1. C₆H₄F₈N₂O₆ (P-1, No. 2), +1.6% biaxial (100) strain at constant perpendicular cell length: evGW@r²SCAN calculated Eg 10.5 eV